{"formula": "Ti5Mo3", "sg": "P4/mmm", "case": "(110) surface, 9.0 Å film", "xc": "LDA", "work function [eV]": 4.83}
{"formula": "ordered Cs2SnBr0.5Cl1.5I2", "sg": "C2/m", "xc": "TM", "remark": "doubtful: it includes the strain energy of another functional's geometry", "energy of formation [eV per atom]": -1.54}
{"formula": "ZrIr5P", "sg": "P4/mmm", "case": "Nb substituting for Zr, 1 in 4", "xc": "PBEsol+SOC", "density of states within about 0.4 eV of the Fermi level [states/eV per atom]": 0.566}
{"formula": "Sc3Ir2Zn", "sg": "P4/mmm", "xc": "MACE-MPA-0 (machine-learned potential)", "volume [Å³ per atom]": 17.4}